Crystal & Symmetry & Case & Functional & Remark & Result \\
\hline
loss of one H atom from adsorbed CH3C(O)CHCHC(CC)CC to the Ru(10-11) surface, leaving CH2C(O)CHCHC(CC)CC* and H* & - & - & rev-vdW-DF2 & the barrier may be far too high, as the path may not begin at the reactant's lowest pose & TS C···H distance (bond cleavage) 1.41 Å; rigid-slab imaginary frequency at the first-order saddle point, given as a positive number 792 cm⁻¹; q_ads(TS), net Bader charge -2.12 e; ΔE_ZPE‡ for the forward reaction -0.15 eV \\
diamond cubic silicon & Fd-3m, #227 & Mg_Si center, charge 0, C3v but nearly Td symmetry, atom: the defect's Mg, with 4 Si as neighbours & r2SCAN & - & highest single-atom vibrational wavenumber with all other atoms frozen 304 cm⁻¹; middle principal Einstein frequency of the atom with the rest of the lattice held fixed 240 cm⁻¹; lowest principal Einstein frequency of the atom with the rest of the lattice held fixed 239 cm⁻¹; highest local vibrational mode (LVM) frequency with only this atom allowed to move (64-site supercell, single-k-point sampling) 302 cm⁻¹ \\